With transition-state theory on ωB97M-V//r2SCAN+rVV10, we obtain for the reaction N-H* + Ru(EtCp)(NC4H4) → N-Ru(EtCp)* + pyrrole (Ru(EtCp)(NC4H4) = (ethylcyclopentadienyl)(pyrrolyl)ruthenium) at a full inhibitor layer of acetic acid (bound by AcOH + NH2* → C2H3O2* + NH3; 4.3 per nm²), less one molecule per cell, on amorphous Si3N4 with 4.3 NH2 and 4.3 NH per nm² (1.16 nm² cell, gas at 10 Pa) (remark: not checked against measurements; its edge-sharing tetrahedra may be unusually reactive; one patch of a glass that a learned potential made; the slab has a lower form; with estimated vibrations) a Arrhenius activation energy of the reaction from the adsorbed state (250 °C) of 2.22 eV, a log10 of the rate constant of the reaction from the adsorbed state in s⁻¹ (250 °C) of -9.1, a log10 of the reverse rate constant in s⁻¹ (250 °C) of 11.9, a Arrhenius activation energy of desorption of the gaseous product (250 °C) of 1.07 eV, a log10 of the rate constant of desorption of the gaseous product in s⁻¹ (250 °C) of 8.3 and a log10 of the reaction probability per collision (250 °C) of -20.1.